r2SCANh gives hexagonal La₂O₃ a net spin moment of 0.00 μB/atom. r2SCANh predicts that ScInO₃ (scandium indium oxide) in R3̄, #148 has a net spin moment of 0.00 μB/atom. r2SCAN meta-GGA gives Co₁₂Ga₃Ge (cobalt gallium germanide) in R3̄m, #166 a net spin moment of 1.23 μB/atom. r2SCAN meta-GGA predicts that HfRhCu₂ intermetallic in P4/mmm, #123 has a net spin moment of 0.00 μB/atom. r2SCAN meta-GGA predicts that Mo₃Zn₂GaN (molybdenum zinc gallium nitride) in Fd3̄m, #227 has a net spin moment of 0.00 μB/atom. r2SCAN meta-GGA gives Mn₁₆Rh₁₅AuSi₁₆ (manganese rhodium gold silicide) in Cm, #8 a net spin moment of 1.27 μB/atom. revTPSS gives HfTi₂ intermetallic in P6/mmm, #191 a net spin moment of 0.00 μB/atom. r2SCAN+U predicts that La₁₅Cu₁₆ScO₄₈ (lanthanum copper scandium oxide) in R3, #146 has a net spin moment of 0.00 μB/atom.